DFT-r2SCAN gives Mn4Os5Tc (#123) a volumetric mass density of 15.53 g/cc, an atomization energy per atom of 6.00 eV per atom and a DOS(EF) of 0.85 per eV per atom.
optB86b-vdW gives Bi2Sr4Te (#122) a volumetric mass density of 5.90 g/cc and an E_hull (compound itself excluded from the hull) of -26 meV/atom.
DFT-r2SCAN gives Ta2Mn3Ge (P63/mmc) a volumetric mass density of 11.90 g/cc, an atomization energy per atom of 5.14 eV per atom and a DOS(EF) of 0.753 per eV per atom.
DFT-r2SCAN gives LaMo2N6Y (#15) a volumetric mass density of 5.15 g/cc and an atomization energy per atom of 5.87 eV per atom.